| formula | case | functional | remark | reactive adsorption energy from the gas (negative if exothermic) [eV] |
|---|---|---|---|---|
| SiHCl$_3$ on the clean bixbyite In$_2$O$_3$(111) surface | coverage 0.56 per nm², reacted: split into SiHCl2 (on O) and Cl (on In), 1 Si-Cl bond opened | r²SCAN+rVV10 | not checked against measurements; other products may be lower | -3.22 |
| InMe3 adsorbed on β-Si3N4(0001) with 6.0 Cl and 6.0 NH per nm² | coverage 0.67 per nm², reacted: split into InC2H6Cl (with Cl from the surface, unbound) and CH3 (on Si), 1 In-C bond opened | RPBE-D3//r²SCAN+rVV10 | not checked against measurements; other products may be lower | -1.20 |
| O$_2$/Cu(110), clean surface | coverage 0.93 per nm², reacted: split into 2 × O (on Cu), 1 O-O bond opened | r²SCAN+rVV10 | this method missed its lab check; other products may be lower | -3.95 |
| SiH$_2$Cl$_2$ on an initially clean (110) surface of InAs | coverage 0.64 per nm², reacted: split into SiH2Cl (on As) and Cl (on In), 1 Si-Cl bond opened | ωB97M-V//r²SCAN+rVV10 | the same calculation in r2SCAN+rVV10 missed its lab check; other products may be lower | -0.80 |
| Hf(NMe2)4 adsorbed on AlN(10-10), with one OH on each top Al and one H on each top N | coverage 1.08 per nm², reacted: split into HfC6H18N3 (on O) and C2H7N (with H from the surface, unbound), 1 Hf-N bond opened | ωB97M-V//r²SCAN+rVV10 | not checked against measurements; the surface is metastable, as it has a lower form; other products may be lower | -2.75 |
| HBr adsorbed on bare tetragonal SrTiO3(001), TiO2-ended | coverage 0.83 per nm², reacted: split into Br (on Ti) and H (on O), 1 Br-H bond opened | RPBE-D3//r²SCAN+rVV10 | not checked against measurements; the real surface's reconstruction is left out; other products may be lower | -1.89 |
| Si$_2$H$_6$ on the unhydroxylated clean wz-ZnO(10$\bar{1}$0) surface | coverage 0.75 per nm², reacted: split into Si2H4 (on O and Zn) and 2 × H (on Zn), 2 Si-H bonds opened | HSE06-D3//r²SCAN+rVV10 | not checked against measurements; other products may be lower | -2.57 |
| HBr adsorbed on fluorinated hexagonal La2O3(0001), with 15.0 F per nm² | coverage 0.83 per nm², reacted: split into Br (on La) and H (on F), 1 Br-H bond opened | rev-vdW-DF2//r²SCAN+rVV10 | not checked against measurements; one of several forms of this termination; the surface is metastable, as it has a lower form; other products may be lower | -0.41 |
| Sn(NMe2)4 adsorbed on bare rutile TiO2(110) | coverage 0.87 per nm², reacted: split into SnC6H18N3 (on O and Ti) and C2H6N (on Ti), 1 Sn-N bond opened | ωB97M-V//r²SCAN+rVV10 | not checked against measurements; depends on the slab's thickness; other products may be lower | -3.39 |
| InMe3 adsorbed on GaN(10-10), with one OH on each top Ga and one H on each top N | coverage 1.01 per nm², reacted: split into InC2H7O (with OH from the surface, on O) and CH3 (on Ga), 1 In-C bond opened | r²SCAN+rVV10 | not checked against measurements; other products may be lower | -1.40 |
| ruthenocene on clean Rh(111) | coverage 1.01 per nm², reacted: split into RuC5H5 (on Rh) and C5H5 (on Rh), 5 Ru-C bonds opened | rev-vdW-DF2 | the same calculation in r2SCAN+rVV10 missed its lab check; other products may be lower | -2.78 |
| SiHCl$_3$ on an initially clean (110) surface of GaAs | coverage 0.74 per nm², reacted: split into SiHCl2 (on As) and Cl (on Ga), 1 Si-Cl bond opened | RPBE-D3//r²SCAN+rVV10 | the same calculation in r2SCAN+rVV10 missed its lab check; other products may be lower | -1.04 |
| HBr + bare rutile GeO$_2$(110) system | coverage 0.93 per nm², reacted: split into Br (on Ge) and H (on O), 1 Br-H bond opened | RPBE-D3//r²SCAN+rVV10 | not checked against measurements; depends on the slab's thickness | -1.59 |
| ZrCl$_4$ on zincblende ZnS(110), H$_2$S coverage one per top Zn with 1/3 dissociative (SH + H) | coverage 0.82 per nm², reacted: its Zr on 2 S, 1 of its Cl on 1 Zn, H2S came loose from the slab, and in the surface 1 S-Zn and 1 S-H bonds opened and 1 S-H bond formed | ωB97M-V//r²SCAN+rVV10 | not checked against measurements; other products may be lower | -1.49 |
| Hf(OiPr)4 adsorbed on Si0.5Ge0.5(100)-(2×1), with one H on each dimer atom | coverage 0.41 per nm², reacted: its Hf on 1 Ge, 1 of its O on 1 Si, inserted into a surface bond, and in the surface 1 Ge-Si bond opened | HSE06-D3//r²SCAN+rVV10 | not checked against measurements; one random arrangement of the alloy; counts from the monomer, though the vapour can be largely dimers; other products may be lower | -0.97 |
| trifluoroacetylacetone (enol) adsorbed on Si(111), with one H on each top Si atom | coverage 0.87 per nm², reacted: C5H6O2F3 (with H from the surface, on Si), 1 O-H bond opened and 1 O-H bond formed | RPBE-D3//r²SCAN+rVV10 | not checked against measurements; other products may be lower | -1.04 |